First-principles data

When MgCu2O3 in Cmc21 is calculated with PBE, the magnetic moment is 0.3 μB/atom.

When antiperovskite Ti₃TlN is calculated with r²SCAN, the bulk elastic modulus is 165 GPa.

When InSbSe₂Te in R3m, No. 160 is calculated with r²SCAN (remark: doubtful: it includes the strain energy of another functional's geometry), the formation energy from the elements is -0.4 eV/atom.

When MgCdSTe in R3m, No. 160 (-0.5% biaxial strain parallel to (112̄0)) is calculated with PBE (remark: without LO-TO splitting), the maximum zone-center phonon frequency (no LO-TO splitting) is 260 cm^-1.

When Be2Zn2S3Se in P3m1 is calculated with HSE06@PBE, the calculated bandgap energy is 3.1 eV.

When Sb₂Se₃ in Pnma, No. 62 (ε_[001] = -1.5%, uniaxial) is calculated with PBE+D3(BJ) (remark: doubtful: the k-points may have missed a band edge, or a crossing of bands), the electron effective mass is 0.22 m0. As measured, unstrained Sb2Se3 (Pnma) has an electron mass of 2.2 m_e.

When ordered Cd₀.₂₅Zn₀.₇₅Te in Amm2, No. 38 (ε_[001] = +1.6%, uniaxial) is calculated with PBE, the mean atomic volume is 31 Å³/atom.

We ran HSE06@PBE on Hg4SnGeSe8 in C2 (+3.6% uniaxial strain along [010]) and found that its calculated bandgap energy is 1.0 eV.

When SrIn₂TiO₆ in R32, No. 155 is calculated with PBEsol, the ρ is 5.801 g/cm3, the mean nearest-neighbour (NN) spacing is 1.998 Å, the unit-cell edge length a is 5.679 Å, the cell length c is 14.18 Å and the In-site bond length averaged over the 6 nearest neighbours is 2.172 Å.

We ran LDA on ordered In₀.₅Sc₀.₅N in R3m, No. 160 and found that its relative energy vs. P4̄m2 ordering is -3.102 meV/atom.

We ran PBE on ordered InP₀.₅Sb₀.₅ in P4̄m2, No. 115 and found that its unit-cell edge length a is 5.538 Å, its cell length c is 3.245 Å, its ρ is 6.380 g/cm3 and its mean nearest-neighbour (NN) spacing is 2.855 Å.

We ran r²SCAN on NaGaSeTe in P4mm, No. 99 and found that its mean carrier speed at the Fermi energy is 7.689 10⁵ m/s.